DFT results

| formula | space group | case | functional | remark | result | measured |
|---|---|---|---|---|---|---|
| tetragonal Ta4C5 | No. 87 | -2% (001) biaxial strain | PBE | - | density of states within about 0.2 eV of the Fermi energy 0.386 states/eV per atom; energy difference ΔE with respect to the unstrained lattice 17.98 meV/atom; mean in-plane normal stress in the tension-positive convention -12.45 GPa | - |
| orthorhombic WTiO4 | No. 65 | - | LAK | - | density of states within about 0.2 eV of the Fermi energy 0.597 states/eV per atom | - |
| cubic WMn2Sn | No. 225 | +2.4% (001) biaxial strain | PBE | doubtful | density of states within about 0.2 eV of the Fermi energy 0.334 states/eV per atom | - |
| Ac3Ge | P63/mmc | - | AM05 | doubtful | density of states within about 0.2 eV of the Fermi energy 1.101 states/eV per atom | - |
| tetragonal Mn6SiSnC2 | No. 123 | +1.2% (001) biaxial strain | PBEsol | - | density of states within about 0.2 eV of the Fermi energy 0.713 states/eV per atom; electron spin polarization in an energy window around EF -36.87 %; maximum local spin moment 1.021 μB; mean in-plane normal stress in the tension-positive convention 6.374 GPa | - |
| tetragonal Si3C | No. 115 | +3.6% (001) biaxial strain, out-of-plane dimension fixed | GFN1-xTB (tight binding) | - | density of states within about 0.2 eV of the Fermi energy 0.103 states/eV per atom; energy difference ΔE with respect to the unstrained lattice 34.84 meV/atom; mean in-plane normal stress in the tension-positive convention 9.012 GPa | - |
| trigonal Ge3Sn | No. 156 | - | PBEsol | - | density of states within about 0.2 eV of the Fermi energy 0.104 states/eV per atom | - |
| cubic Zr4C3N | No. 221 | lattice parameters set to Ti4C3N values | LDA | - | density of states within about 0.2 eV of the Fermi energy 0.167 states/eV per atom | - |
| orthorhombic InTaSe4 | No. 65 | - | PBEsol | - | density of states within about 0.2 eV of the Fermi energy 0.214 states/eV per atom | - |
| rhombohedral Hf2V2N3 | No. 160 | - | LDA | - | density of states within about 0.2 eV of the Fermi energy 0.389 states/eV per atom | - |
| cubic SbO | No. 221 | - | r²SCAN | - | density of states within about 0.2 eV of the Fermi energy 0.215 states/eV per atom | - |
| hexagonal hafnium(III) chloride (HfCl3) | No. 193 | at p = 1.5 GPa | PBE+D3(BJ) | doubtful | density of states within about 0.2 eV of the Fermi energy 0.354 states/eV per atom | - |
| KCuVN2 | P-4m2 | -1.5% biaxial strain in the (001) plane | r²SCAN | - | density of states within about 0.2 eV of the Fermi energy 0.243 states/eV per atom | - |
| hexagonal NbSSe | No. 187 | - | PBE+D3(BJ) | - | density of states within about 0.2 eV of the Fermi energy 0.899 states/eV per atom | - |
| orthorhombic PdIrSi | No. 38 | - | r2SCAN+rVV10 | - | density of states within about 0.2 eV of the Fermi energy 0.403 states/eV per atom | - |
| trigonal NbMoS2Se2 | No. 156 | - | PBE | - | density of states within about 0.2 eV of the Fermi energy 0.471 states/eV per atom | - |
| RuO2 | P42/mnm | +2.4% biaxial strain in the (001) plane, other dimensions held | r2SCAN+rVV10 | - | density of states within about 0.2 eV of the Fermi energy 0.545 states/eV per atom | - |
| tetragonal ZrNbN2 | No. 123 | - | r²SCAN | - | density of states within about 0.2 eV of the Fermi energy 0.429 states/eV per atom; Fermi-surface average of vF 8.584 10⁵ m/s | - |
| Si4GeCSn2 | Cm | +0.75% biaxial strain in the (001) plane | r²SCAN | - | density of states within about 0.2 eV of the Fermi energy 0.079 states/eV per atom; energy difference ΔE with respect to the unstrained lattice 1.169 meV/atom; mean in-plane normal stress in the tension-positive convention 1.242 GPa | - |
| hexagonal Ta2Nb2CN3 | No. 187 | +1.6% (0001) biaxial strain, out-of-plane dimension fixed | AM05 | doubtful | density of states within about 0.2 eV of the Fermi energy 0.401 states/eV per atom | - |
| t-platinum dibismuthide | - | -4.5% (0001) biaxial strain | LDA | doubtful | density of states within about 0.2 eV of the Fermi energy 0.330 states/eV per atom; energy difference ΔE with respect to the unstrained lattice 40.78 meV/atom | - |
| orthorhombic W3MoC4 | No. 38 | uniaxially strained by +0.75% along [100] | PW91 | - | density of states within about 0.2 eV of the Fermi energy 0.172 states/eV per atom | - |
| bcc elemental sodium | - | - | PBEsol | - | density of states within about 0.2 eV of the Fermi energy 0.458 states/eV per atom; Fermi-surface average of vF 10.71 10⁵ m/s; isotropic shear modulus μ (Hill approximation) 2.73 GPa; E_Hill 7.32 GPa; C11 8.65 GPa; C12 7.30 GPa | shear modulus = 2.53 GPa (bcc, 298 K), Young's modulus = 6.8 GPa (bcc), C11 = 7 GPa (single crystal, 300 K), C12 = 6.3 GPa (single crystal, 298 K) |
| FePtNi6 | Pmm2 | +1.5% biaxial strain in the (001) plane | LDA | - | density of states within about 0.2 eV of the Fermi energy 1.302 states/eV per atom; electron spin polarization in an energy window around EF -68.61 %; maximum local spin moment 2.880 μB | - |